Simulation summary

InAl7N8 (Cm) was studied in DFT-r2SCAN, where its hydrostatic pressure coefficient of the energy gap equals 34.5 meV/GPa, its calculated ∂E_g/∂(ln V) equals -6.87 eV and its bulk modulus −V(∂P/∂V) equals 199 GPa.
SrTi(AsO4)2 (C2/m) was studied in DFT-r2SCAN, where its hydrostatic pressure coefficient of the energy gap equals 17.6 meV/GPa, its calculated ∂E_g/∂(ln V) equals -0.95 eV, its calculated direct-gap volume deformation potential a_V equals -1.13 eV and its bulk modulus −V(∂P/∂V) equals 54.2 GPa.
Within r²SCAN+rVV10, monoclinic In2AlAsSe3 (Cm) is found to have a hydrostatic pressure coefficient of the energy gap of 84.4 meV/GPa, a calculated ∂E_g/∂(ln V) of -3.16 eV, a calculated direct-gap volume deformation potential a_V of -2.84 eV and a bulk modulus −V(∂P/∂V) of 37.5 GPa.
Within DFT-r2SCAN, tetragonal RuGa3 (P4_2/mnm) is found to have a hydrostatic pressure coefficient of the energy gap of -11.5 meV/GPa, a calculated ∂E_g/∂(ln V) of 1.40 eV, a calculated direct-gap volume deformation potential a_V of -0.49 eV and a bulk modulus −V(∂P/∂V) of 121 GPa.
Within r²SCAN+rVV10, C6H6BrN5 (P21) is found to have a hydrostatic pressure coefficient of the energy gap of 30.6 meV/GPa, a calculated ∂E_g/∂(ln V) of -0.48 eV, a calculated direct-gap volume deformation potential a_V of -0.44 eV and a bulk modulus −V(∂P/∂V) of 15.5 GPa.
Within DFT-r2SCAN, trigonal Na2SO3 (P-3) is found to have a hydrostatic pressure coefficient of the energy gap of 12.4 meV/GPa, a calculated ∂E_g/∂(ln V) of -0.56 eV, a calculated direct-gap volume deformation potential a_V of -1.14 eV and a bulk modulus −V(∂P/∂V) of 45.2 GPa.
tetragonal SrGeO4H2 (I-42d) was studied in DFT-r2SCAN, where its hydrostatic pressure coefficient of the energy gap equals 49.1 meV/GPa, its calculated ∂E_g/∂(ln V) equals -4.23 eV, its calculated direct-gap volume deformation potential a_V equals -4.23 eV and its bulk modulus −V(∂P/∂V) equals 86.2 GPa.
Within DFT-r2SCAN, monoclinic Sr2Zn(OH)6 (P2_1/c) is found to have a hydrostatic pressure coefficient of the energy gap of 64.5 meV/GPa, a calculated ∂E_g/∂(ln V) of -3.89 eV, a calculated direct-gap volume deformation potential a_V of -3.89 eV and a bulk modulus −V(∂P/∂V) of 60.4 GPa.
αII-VO(PO4) was studied in r²SCAN+rVV10, where its hydrostatic pressure coefficient of the energy gap equals 85.1 meV/GPa, its calculated ∂E_g/∂(ln V) equals -3.14 eV, its calculated direct-gap volume deformation potential a_V equals -2.16 eV and its bulk modulus −V(∂P/∂V) equals 36.9 GPa.
TlLaP2S6 (P21/c) was studied in r²SCAN+rVV10, where its hydrostatic pressure coefficient of the energy gap equals -61.4 meV/GPa, its calculated ∂E_g/∂(ln V) equals 1.81 eV, its calculated direct-gap volume deformation potential a_V equals 1.83 eV and its bulk modulus −V(∂P/∂V) equals 29.5 GPa.
orthorhombic KCuZrF7 (Cmcm) was studied in DFT-r2SCAN, where its hydrostatic pressure coefficient of the energy gap equals -37.9 meV/GPa, its calculated ∂E_g/∂(ln V) equals 2.09 eV, its calculated direct-gap volume deformation potential a_V equals 2.07 eV, its logarithmic derivative of the magnetic moment with respect to volume equals 0.18 and its bulk modulus −V(∂P/∂V) equals 55.1 GPa.
Within r²SCAN+U, tetragonal ScGeMoO6 (P4_2nm) is found to have a hydrostatic pressure coefficient of the energy gap of 2.4 meV/GPa, a calculated ∂E_g/∂(ln V) of -0.57 eV, a calculated direct-gap volume deformation potential a_V of -0.52 eV, a logarithmic derivative of the magnetic moment with respect to volume of 0.46 and a bulk modulus −V(∂P/∂V) of 232 GPa.
Within DFT-r2SCAN, TlPt2S3 (P-3m1) is found to have a hydrostatic pressure coefficient of the energy gap of -139 meV/GPa, a calculated ∂E_g/∂(ln V) of 3.40 eV, a calculated direct-gap volume deformation potential a_V of 3.27 eV and a bulk modulus −V(∂P/∂V) of 24.5 GPa.
Within DFT-r2SCAN, antiperovskite Mg3PN is found to have a hydrostatic pressure coefficient of the energy gap of -5.8 meV/GPa, a calculated ∂E_g/∂(ln V) of 0.58 eV, a calculated direct-gap volume deformation potential a_V of 0.58 eV and a bulk modulus −V(∂P/∂V) of 100 GPa.
spinel CdAl2Se4 was studied in DFT-r2SCAN, where its hydrostatic pressure coefficient of the energy gap equals 92.1 meV/GPa, its calculated ∂E_g/∂(ln V) equals -6.57 eV, its calculated direct-gap volume deformation potential a_V equals -6.52 eV and its bulk modulus −V(∂P/∂V) equals 71.4 GPa. Experimentally, CdAl2Se4 (defect chalcopyrite, I-4) has a bulk modulus of 52.1 GPa (second-order Birch-Murnaghan fit, high-pressure X-ray diffraction).
trigonal RbAgPtF6 (P312) was studied in DFT-r2SCAN, where its hydrostatic pressure coefficient of the energy gap equals -31.2 meV/GPa, its calculated ∂E_g/∂(ln V) equals 0.59 eV, its calculated direct-gap volume deformation potential a_V equals 0.47 eV and its bulk modulus −V(∂P/∂V) equals 19.0 GPa.